According to r2SCAN+U shifted to the HSE06 gap, monoclinic Cu1 Mn1 Na2 O4 [P2/m] has a calculated absorption onset energy minus bandgap of 0.06 eV, a direct absorption edge (α = 10 μm⁻¹) of 2.31 eV, a direct absorption coefficient at 589 nm of 3.9 per μm and a photovoltaic efficiency limit of a 0.5 μm film from direct optical transitions of 21.9 %.
At the r2SCAN+rVV10 shifted to the HSE06 gap level, monoclinic In1 Mg1 P2 Rb1 [C2/m] shows a calculated absorption onset energy minus bandgap of 0.06 eV, a direct absorption edge (α = 10 μm⁻¹) of 2.98 eV, a direct absorption coefficient at 589 nm of 3.8 per μm and a photovoltaic efficiency limit of a 0.5 μm film from direct optical transitions of 24.7 %.
At the r2SCAN shifted to the HSE06 gap level, orthorhombic P1 Ru1 Sb1 [Pmn2_1] shows a calculated absorption onset energy minus bandgap of 0.64 eV, a direct absorption edge (α = 10 μm⁻¹) of 1.53 eV, a direct absorption coefficient at 589 nm of 21 per μm and a photovoltaic efficiency limit of a 0.5 μm film from direct optical transitions of 12.5 %.
At the r2SCAN+rVV10 shifted to the HSE06 gap level, monoclinic Ag2 Ge1 In2 Se6 [Cc] shows a calculated absorption onset energy minus bandgap of 0.29 eV, a direct absorption edge (α = 10 μm⁻¹) of 2.83 eV, a direct absorption coefficient at 589 nm of 3.2 per μm and a photovoltaic efficiency limit of a 0.5 μm film from direct optical transitions of 23.7 %.
According to r2SCAN shifted to the HSE06 gap + SOC, rhombohedral Ag1 Au3 S2 [R-3m] has a calculated absorption onset energy minus bandgap of 0.04 eV, a direct absorption edge (α = 10 μm⁻¹) of 2.63 eV, a direct absorption coefficient at 589 nm of 1.6 per μm and a photovoltaic efficiency limit of a 0.5 μm film from direct optical transitions of 20.9 %.
According to r2SCAN+rVV10 shifted to the HSE06 gap, trigonal Ag1 Br6 U1 [P-31m] has a calculated absorption onset energy minus bandgap of 0.02 eV, a direct absorption edge (α = 10 μm⁻¹) of 2.54 eV, a direct absorption coefficient at 589 nm of 0.00 per μm and a photovoltaic efficiency limit of a 0.5 μm film from direct optical transitions of 17.1 %.
At the r2SCAN shifted to the HSE06 gap level, tetragonal barium manganese arsenide (BaMn2As2) [I4/mmm] shows a calculated absorption onset energy minus bandgap of 0.28 eV, a direct absorption edge (α = 10 μm⁻¹) of 1.97 eV, a direct absorption coefficient at 589 nm of 18 per μm and a photovoltaic efficiency limit of a 0.5 μm film from direct optical transitions of 24.2 %.
According to r2SCAN shifted to the HSE06 gap + SOC, rhombohedral Cl6 Ir1 Tl1 [R-3m] has a calculated absorption onset energy minus bandgap of 0.05 eV, a direct absorption edge (α = 10 μm⁻¹) of 1.89 eV, a direct absorption coefficient at 589 nm of 15 per μm and a photovoltaic efficiency limit of a 0.5 μm film from direct optical transitions of 24.7 %.
According to r2SCAN+U shifted to the HSE06 gap, trigonal Ba2 Ni1 O6 Pt1 [P-3m1] has a calculated absorption onset energy minus bandgap of 0.04 eV, a direct absorption edge (α = 10 μm⁻¹) of 2.61 eV, a direct absorption coefficient at 589 nm of 0.00 per μm and a photovoltaic efficiency limit of a 0.5 μm film from direct optical transitions of 11.6 %.
According to r2SCAN shifted to the HSE06 gap, monoclinic ordered Zr0.5Ti0.5PtSn [Pm] has a calculated absorption onset energy minus bandgap of 0.49 eV, a direct absorption edge (α = 10 μm⁻¹) of 2.06 eV, a direct absorption coefficient at 589 nm of 14 per μm and a photovoltaic efficiency limit of a 0.5 μm film from direct optical transitions of 19.5 %.
At the r2SCAN+rVV10 shifted to the HSE06 gap level, alpha-diselenium dibromide shows a calculated absorption onset energy minus bandgap of 0.39 eV, a direct absorption edge (α = 10 μm⁻¹) of 2.63 eV, a direct absorption coefficient at 589 nm of 0.00 per μm and a photovoltaic efficiency limit of a 0.5 μm film from direct optical transitions of 9.0 %.
According to r2SCAN+U shifted to the HSE06 gap, monoclinic Mo1 O6 Sr2 Ti1 [C2/m] has a calculated absorption onset energy minus bandgap of 0.52 eV, a direct absorption edge (α = 10 μm⁻¹) of 2.53 eV, a direct absorption coefficient at 589 nm of 1.3 per μm and a photovoltaic efficiency limit of a 0.5 μm film from direct optical transitions of 9.1 %.